Computed values

transition-state theory on ωB97M-V//r²SCAN+rVV10 gives the reaction O-H* + MoO2Cl2 → O-MoO2Cl* + HCl at a full inhibitor layer of butanoic acid (bound by nPrCOOH + OH* → C4H7O2* + H2O; 3.4 per nm²) on amorphous SiO2 with 4.1 OH per 100 Å² of surface (surface cell area 1.45 nm², p = 10 Pa) (remark: not checked against measurements; an unconfirmed saddle; one patch of a glass that a learned potential made; the slab has a lower form; with estimated vibrations) an Arrhenius parameter E_a for the rate constant from the adsorbed state at 400 °C of 1.62 eV, a log10 of the rate constant from the adsorbed state in s⁻¹ at 400 °C of 1.1, a lg(k_rev/s⁻¹), T = 400 °C of 11.6 and a log10 of the reactive sticking coefficient at 400 °C of -10.6.